Q: What does r²SCAN give for an O atom (bonded to 1 In and 2 Ga; 3.91 Å from the defect) at interstitial H (charge +1; as a hydroxyl; nearest metals Ga at 2.5 Å, Zn at 2.5 Å, In at 3.0 Å, Ga at 3.4 Å and In at 3.4 Å) in amorphous In-Ga-Zn oxide (In:Ga:Zn = 1:4:1) (remark: such values missed their lab check; a learned potential made the glass)?
A: The ¹⁷O C_Q is 6.04 MHz and the quadrupolar asymmetry parameter ηQ is 0.40.

Q: What does r²SCAN give for an O atom (bonded to 3 Ga; 3.40 Å from the defect) at an O vacancy (charge 0; the missing O was bonded to 2 Ga and 1 Zn; nearest metals Ga at 1.6 Å, Ga at 1.8 Å, Zn at 2.5 Å, Ga at 3.0 Å and Ga at 3.3 Å) in non-crystalline Ga-Zn oxide of metal composition Ga:Zn = 5:1 (remark: such values missed their lab check; a learned potential made the glass)?
A: The ¹⁷O C_Q is 5.53 MHz and the quadrupolar asymmetry parameter ηQ is 0.06.

Task: estimate the r²SCAN result for an O atom (bonded to 2 Ga and 1 Zn; 3.51 Å from the defect) at interstitial H (charge +1; as a hydroxyl; nearest metals Zn at 2.4 Å, Zn at 2.5 Å, Zn at 2.5 Å, Zn at 2.6 Å and Ga at 2.8 Å) in amorphous phase of In-Ga-Zn-O with 1:3:6 cation stoichiometry (remark: such values missed their lab check; a learned potential made the glass).
Answer: ¹⁷O C_Q 4.89 MHz and quadrupolar asymmetry parameter ηQ 0.67

Task: estimate the LAK on r2SCAN geometries result for an O atom (bonded to 1 In, 1 Ga and 2 Zn; 3.09 Å from the defect) at interstitial H (charge -1; as H on metal; nearest metals Zn at 1.6 Å, Zn at 1.8 Å, Ga at 2.6 Å, Zn at 2.7 Å and In at 3.2 Å) in InGaZnO4 with an amorphous structure (remark: such values missed their lab check; a learned potential made the glass; usually not the lowest form at this charge; the sign means little, as η is near 1).
Answer: ¹⁷O C_Q -1.88 MHz

Task: estimate the LAK on r2SCAN geometries result for an O atom (bonded to 1 In and 2 Ga; 3.54 Å from the defect) at interstitial H (charge +1; as a hydroxyl; nearest metals Ga at 2.4 Å, Ga at 2.5 Å, In at 2.7 Å, Ga at 2.8 Å and Ga at 3.0 Å) in non-crystalline In-Ga oxide of metal composition In:Ga = 1:5 (remark: such values missed their lab check; a learned potential made the glass).
Answer: ¹⁷O C_Q -4.18 MHz

Task: estimate the r²SCAN result for an O atom (bonded to 3 In and 1 Zn; 2.81 Å from the defect) (the lower in coupling of 2 such) at an O vacancy holding one H (charge +1; as H on metal; the missing O was bonded to 4 In; nearest metals In at 2.2 Å, In at 2.3 Å, In at 2.5 Å, In at 2.7 Å and Zn at 2.9 Å) in non-crystalline In-Zn oxide of metal composition In:Zn = 5:1 (remark: such values missed their lab check; a learned potential made the glass; the sign means little, as η is near 1).
Answer: ¹⁷O C_Q -2.34 MHz and quadrupolar asymmetry parameter ηQ 0.98

Q: What does HSE06 on r2SCAN geometries give for an O atom (bonded to 2 In and 2 Zn; 3.31 Å from the defect) at an O vacancy (charge 0; the missing O was bonded to 2 In, 1 Ga and 1 Zn; nearest metals Ga at 1.8 Å, In at 2.1 Å, In at 2.1 Å, Zn at 2.5 Å and Ga at 3.5 Å) in amorphous phase of In-Ga-Zn-O with 5:1:3 cation stoichiometry (remark: such values missed their lab check; a learned potential made the glass)?
A: The ¹⁷O C_Q is 4.14 MHz.

Task: estimate the r2SCAN with semicore states result for an O atom (bonded to 1 In and 2 Zn at 1.96 to 2.03 Å) in amorphous In-Zn oxide (In:Zn = 1:1) (defect-free, quenched sample 1) (remark: such values missed their lab check; a learned potential made the glass; the sign means little, as η is near 1).
Answer: ¹⁷O C_Q 2.91 MHz

Task: estimate the LAK on r2SCAN geometries result for an O atom (bonded to 3 In; to 3 In and 1 Zn without the defect; 2.77 Å from the defect) at an O vacancy holding one H (charge +1; as H on metal; the missing O was bonded to 1 In and 3 Zn; nearest metals Zn at 1.6 Å, Zn at 2.3 Å, In at 2.3 Å, Zn at 2.9 Å and Zn at 3.6 Å) in amorphous In-Zn oxide (In:Zn = 1:2) (remark: such values missed their lab check; a learned potential made the glass; includes a lasting rearrangement of the glass).
Answer: ¹⁷O C_Q 1.62 MHz

Q: What does r²SCAN give for an O atom (bonded to 1 In and 3 Zn; 3.40 Å from the defect) at an O vacancy (charge +2; the missing O was bonded to 2 In and 2 Zn; nearest metals In at 1.8 Å, Zn at 2.2 Å, Zn at 2.5 Å, In at 2.9 Å and Zn at 3.2 Å) in non-crystalline In-Zn oxide of metal composition In:Zn = 1:5 (remark: such values missed their lab check; a learned potential made the glass)?
A: The ¹⁷O C_Q is -0.95 MHz and the quadrupolar asymmetry parameter ηQ is 0.84.

Task: estimate the HSE06 on r2SCAN geometries result for an O atom (bonded to 1 Ga and 3 Zn; 2.66 Å from the defect) at interstitial H (charge -1; as H on metal; nearest metals Zn at 1.8 Å, In at 1.9 Å, Zn at 2.5 Å, In at 2.7 Å and Ga at 3.3 Å) in amorphous phase of In-Ga-Zn-O with 3:1:2 cation stoichiometry (remark: such values missed their lab check; a learned potential made the glass; usually not the lowest form at this charge; includes a lasting rearrangement of the glass).
Answer: ¹⁷O C_Q -2.44 MHz

Task: estimate the r²SCAN result for an O atom (bonded to 4 In; 3.50 Å from the defect) at interstitial H (charge +1; as a hydroxyl; nearest metals In at 2.7 Å, In at 2.7 Å, In at 2.7 Å, In at 2.8 Å and In at 2.9 Å) in In2O3 with an amorphous structure (remark: such values missed their lab check; a learned potential made the glass).
Answer: ¹⁷O C_Q 3.72 MHz and quadrupolar asymmetry parameter ηQ 0.86